Simulation summary

[HSE06 on r2SCAN+rVV10 geometries] a (001) superlattice of perovskite SrTiO3 and SrSnO3, 1 and 1 cation planes in turn, stress-free (remark: not checked against measurements): ΔE vs. 0.5 SrTiO3 (perovskite) + 0.5 SrSnO3 (perovskite) = 34.4 meV per formula unit